Simulation summary

[PBE0-D3(BJ)/SMD//B3LYP-D4] the aqueous cleavage of the Si-N bond of Si(NHSiH3)(NH2)2-NH2 (a cluster model of silicon nitride) by H3PO4, 3 further explicit waters, etchant at 1 mol/L, associative path (remark: this method missed its lab check; ωB97M-V's Si-N barriers are far below those from measured etch rates): largest free energy barrier at 25 °C measured from the reactants or any preceding minimum = 41.0 kJ/mol, log10(k_Eyring/s⁻¹) per bond at 25 °C with 1 mol/L etchant = 5.6
[ωB97M-V/SMD//B3LYP-D4] aqueous-phase acid hydrolysis by H3O⁺ of the Si–O linkage in titanium silicate modeled as the cluster Si(OH)3-OTi(OH)3, 3 further explicit waters, etchant at 1 mol/L, associative path (remark: this method missed its lab check; the metal has fewer neighbors than in many solids, so may react far more easily than its film; the metal may hold too few waters; forms with a further bridge, which can be much lower, were left out): largest free energy barrier at 25 °C measured from the reactants or any preceding minimum = 65.5 kJ/mol, log10(k_Eyring/s⁻¹) per bond at 25 °C with 1 mol/L etchant = 1.3
[PBE0-D3(BJ)/SMD//B3LYP-D4] cleavage of the Si–N bond by HF in water for the Si(OH)3-N(CH3)2 cluster model of SiCN, 3 further explicit waters, etchant at 1 mol/L, associative path (remark: this method missed its lab check; ωB97M-V's Si-N barriers are far below those from measured etch rates): largest free energy barrier at 25 °C measured from the reactants or any preceding minimum = 20.0 kJ/mol, log10(k_Eyring/s⁻¹) per bond at 25 °C with 1 mol/L etchant = 9.3
[ωB97M-V/SMD//B3LYP-D4] attack of two HF molecules in water that cleaves the Si–Ge bond of SiH2(GeH3)-GeH3 (a molecular model of SiGe), 3 further explicit waters, etchant at 1 mol/L, its parts already together, direct path with no adduct (remark: this method missed its lab check; ωB97M-V's barriers for Ge and SiGe are far above those from measured etch rates): largest free energy barrier at 25 °C measured from the reactants or any preceding minimum = 106.5 kJ/mol, log10(k_Eyring/s⁻¹) per bond at 25 °C with 1 mol/L pre-associated etchant = -5.9
[r²SCAN-D4/SMD//B3LYP-D4] aqueous cleavage of the B-N bond of B(OH)2-NHBH2 (a cluster model of boron nitride) by HF, 3 further explicit waters, etchant at 1 mol/L, associative path (remark: this method missed its lab check): largest free energy barrier at 25 °C measured from the reactants or any preceding minimum = 57.2 kJ/mol, log10(k_Eyring/s⁻¹) per bond at 25 °C with 1 mol/L etchant = 2.8
[PBE0-D3(BJ)/SMD//B3LYP-D4] aqueous reaction of water with the SiO2 model cluster SiF3-OSi(OH)F2 that breaks the Si–O bond, 3 further explicit waters, in pure water, associative path (remark: this method missed its lab check): largest free energy barrier at 25 °C measured from the reactants or any preceding minimum = 27.6 kJ/mol, log10 k (Eyring, per bond, k in s⁻¹, 25 °C, pure water) = 8.0
[ωB97M-V/SMD//B3LYP-D4] the aqueous cleavage of the Si-Si bond of Si(OSiH3)(SiH3)(OH)-SiH3 (a cluster model of silicon with oxygen) by water, 3 further explicit waters, in pure water, an alternative to the lowest path found, associative path (remark: this method missed its lab check): largest free energy barrier at 25 °C measured from the reactants or any preceding minimum = 90.6 kJ/mol
[r²SCAN-D4/SMD//B3LYP-D4] aqueous cleavage of the Hf-O bond of Hf(OH)3-OZr(OH)3 (a cluster model of doped or mixed HfO2) by H2O2 (keeping its O-O bond), 3 further explicit waters, etchant at 1 mol/L, a path on which the metal first binds the new group (remark: this method missed its lab check; the metal has fewer neighbors than in many solids, so may react far more easily than its film; the metal may hold too few waters; ωB97M-V's barriers on metals are below measured ones; forms with a further bridge, which can be much lower, were left out): largest free energy barrier at 25 °C measured from the reactants or any preceding minimum = 53.2 kJ/mol, log10(k_Eyring/s⁻¹) per bond at 25 °C with 1 mol/L etchant = 3.5
[ωB97M-V/C-PCM//B3LYP-D4] HO2⁻ oxidation of the germanium–hydrogen bond of GeH(GeH3)2-H, a cluster representing germanium, in aqueous medium, 4 further explicit waters, etchant at 1 mol/L, one-step oxidation (remark: this method missed its lab check; B3LYP-D4 and ωB97M-V disagree, so the saddle may be misplaced; probably too high, as this functional overestimates saddles with a long O-O bond; ωB97M-V's barriers for Ge and SiGe are far above those from measured etch rates): largest free energy barrier at 25 °C measured from the reactants or any preceding minimum = 143.7 kJ/mol, log10(k_Eyring/s⁻¹) per bond at 25 °C with 1 mol/L etchant = -12.4
[r²SCAN-D4/SMD//B3LYP-D4] aqueous-phase reaction of OH⁻ with the hydrogen-terminated Si10 cage that cleaves the SiHF-Si bond at an edge site representing the (100) surface, 3 further explicit waters, etchant at 1 mol/L, associative path (remark: this method missed its lab check; rough, as its top isn't a saddle): largest free energy barrier at 25 °C measured from the reactants or any preceding minimum = 39.4 kJ/mol, log10(k_Eyring/s⁻¹) per bond at 25 °C with 1 mol/L etchant = 5.9
[r²SCAN-D4/SMD//B3LYP-D4] SiHF2-H oxidation at the Si-H bond (oxidant: H2O2, solvent: water), 3 further explicit waters, etchant at 1 mol/L, multistep oxidation (remark: this method missed its lab check): largest free energy barrier at 25 °C measured from the reactants or any preceding minimum = 35.6 kJ/mol, log10(k_Eyring/s⁻¹) per bond at 25 °C with 1 mol/L etchant = 6.6
[LC-ωPBE-D3(BJ)/SMD//B3LYP-D4] Si(GeH3)(OH)2-H + OH⁻ (aqueous Si-H cleavage, SiGe cluster model), 3 further explicit waters, etchant at 1 mol/L, associative path (remark: this method missed its lab check): largest free energy barrier at 25 °C measured from the reactants or any preceding minimum = 49.6 kJ/mol, log10(k_Eyring/s⁻¹) per bond at 25 °C with 1 mol/L etchant = 4.1
[r²SCAN-D4/SMD//B3LYP-D4] the aqueous cleavage of the Si-N bond of Si(NH2)3-NHSiH3 (a cluster model of silicon nitride) by HF with HCl, 3 further explicit waters, etchant at 1 mol/L, its parts already together, a second alternative to the lowest path found, associative path (remark: this method missed its lab check; ωB97M-V's Si-N barriers are far below those from measured etch rates): largest free energy barrier at 25 °C measured from the reactants or any preceding minimum = 60.2 kJ/mol
[LC-ωPBE-D3(BJ)/SMD//B3LYP-D4] the aqueous cleavage of the Si-N bond of Si(NH2)3-NH2 (a cluster model of silicon nitride) by two HF, 3 further explicit waters, etchant at 1 mol/L, its parts already together, associative path (remark: this method missed its lab check; ωB97M-V's Si-N barriers are far below those from measured etch rates): largest free energy barrier at 25 °C measured from the reactants or any preceding minimum = 46.6 kJ/mol, log10(k_Eyring/s⁻¹) per bond at 25 °C with 1 mol/L pre-associated etchant = 4.6
[PBE0-D3(BJ)/SMD//B3LYP-D4] reaction of the silicon oxynitride model cluster Si(OSiH3)2(OH)-NHSiH3 with aqueous F⁻ to break the Si–N bond, 3 further explicit waters, etchant at 1 mol/L, associative path (remark: this method missed its lab check; ωB97M-V's Si-N barriers are far below those from measured etch rates): largest free energy barrier at 25 °C measured from the reactants or any preceding minimum = 64.3 kJ/mol, log10(k_Eyring/s⁻¹) per bond at 25 °C with 1 mol/L etchant = 1.5
[LC-ωPBE-D3(BJ)/SMD//B3LYP-D4] oxidative reaction of H2O2 with the Si–H bond of SiH(GeH3)F–H (a molecular model of SiGe) in aqueous medium, 3 further explicit waters, etchant at 1 mol/L, multistep oxidation (remark: this method missed its lab check): largest free energy barrier at 25 °C measured from the reactants or any preceding minimum = 123.2 kJ/mol, log10(k_Eyring/s⁻¹) per bond at 25 °C with 1 mol/L etchant = -8.8
[LC-ωPBE-D3(BJ)/SMD//B3LYP-D4] the aqueous cleavage of the Si-C bond of Si(OH)3-CH3 (a cluster model of a low-k organosilicate) by water, 3 further explicit waters, in pure water, associative path (remark: this method missed its lab check): largest free energy barrier at 25 °C measured from the reactants or any preceding minimum = 207.9 kJ/mol, log10 k (Eyring, per bond, k in s⁻¹, 25 °C, pure water) = -23.6
[ωB97M-V/C-PCM//B3LYP-D4] Zr-O bond breaking by F⁻(aq) in ZrO2 modeled as a Zr(OH)2F-OZr(OH)3 cluster, 3 further explicit waters, etchant at 1 mol/L, an alternative to the lowest path found, a path on which the metal first binds the new group (remark: this method missed its lab check; the metal has fewer neighbors than in many solids, so may react far more easily than its film; the metal may hold too few waters; ωB97M-V's barriers on metals are below measured ones; forms with a further bridge, which can be much lower, were left out): largest free energy barrier at 25 °C measured from the reactants or any preceding minimum = 68.3 kJ/mol
[r²SCAN-D4/SMD//B3LYP-D4] Si–Si bond breaking by F⁻ attack on Si(SiH3)2(OH)-SiH3 in water (cluster model for Si), 3 further explicit waters, etchant at 1 mol/L, an alternative to the lowest path found, associative path (remark: this method missed its lab check; rough, as a constrained structure stands in for a saddle): largest free energy barrier at 25 °C measured from the reactants or any preceding minimum = 65.0 kJ/mol
[DLPNO-CCSD(T)/CBS//B3LYP-D4 plus ωB97M-V/SMD solvation] aqueous-phase Si–C bond cleavage by H2O in Si(OH)3-CH2SiH3 (SiC or SiCO cluster model), 2 further explicit waters, in pure water, an alternative to the lowest path found, associative path (remark: this method missed its lab check): largest free energy barrier at 25 °C measured from the reactants or any preceding minimum = 203.7 kJ/mol
[ωB97M-V/C-PCM//B3LYP-D4] cleavage of the Si–O bond by H3PO4 in water for the Si(OH)3-OSiH3 cluster model of SiO2, 3 further explicit waters, etchant at 1 mol/L, an alternative to the lowest path found, associative path (remark: this method missed its lab check): largest free energy barrier at 25 °C measured from the reactants or any preceding minimum = 90.7 kJ/mol
[LC-ωPBE-D3(BJ)/SMD//B3LYP-D4] H3PO4-mediated Si–N bond cleavage in the Si(OH)3-NHSiF3 cluster model of SiN_x in water, 3 further explicit waters, etchant at 1 mol/L, associative path (remark: this method missed its lab check; ωB97M-V's Si-N barriers are far below those from measured etch rates): largest free energy barrier at 25 °C measured from the reactants or any preceding minimum = 65.1 kJ/mol, log10(k_Eyring/s⁻¹) per bond at 25 °C with 1 mol/L etchant = 1.4
[ωB97M-V/SMD//B3LYP-D4] reaction of aqueous OH⁻ with the arsenic-doped oxide model cluster SiF3-OAs(OH)2 that breaks the Si–O bond, 3 further explicit waters, etchant at 1 mol/L, a second alternative to the lowest path found, associative path (remark: this method missed its lab check): largest free energy barrier at 25 °C measured from the reactants or any preceding minimum = 66.7 kJ/mol
[r²SCAN-D4/SMD//B3LYP-D4] the aqueous cleavage of the Si-O bond of Si(OSiH3)(OH)2-OSiH3 (a cluster model of SiO2) by HO2⁻ (keeping its O-O bond), 3 further explicit waters, etchant at 1 mol/L, associative path (remark: this method missed its lab check): largest free energy barrier at 25 °C measured from the reactants or any preceding minimum = 66.8 kJ/mol, log10(k_Eyring/s⁻¹) per bond at 25 °C with 1 mol/L etchant = 1.1